H-type lanthanum disilicate in No. 2; r2SCAN0; formation energy -3.58 eV per atom
Be2BCON3 in P1; rev-vdW-DF2; density 2.24 g/cm³; energy above competing phases 104 meV/atom
half-Heusler HfCoBi in No. 216; Meep, on r2SCAN with the gap of HSE06; wire-grid extinction ratio at 365 nm 52.1 dB; wire-grid transmittance at 365 nm 56 %
MgNiO2 in P4/mmm, temperature: 300; r2SCAN+U (remark: without scattering by spins); mean lattice thermal conductivity with one isotope of each element at 300 K by the Boltzmann equation in r2SCAN+U 48.24 W/(m K)
cubic Bi1 In4 Te3 in No. 221, (310)-oriented surface; r2SCAN+rVV10; surface energy 0.50 J/m²
GeSiAs2 in Cm; HSE; least vertical distance from the electrons' band to the next, near its edge, in HSE06, up to 5 eV 0.57 eV
Li4Ag2PoTe2 in P-3m1; r2SCAN+D4; formation energy -0.75 eV per atom
hexagonal Ba1 Bi1 Sb1 in No. 187; GGA-PBEsol; volume 36.0 Å³ per atom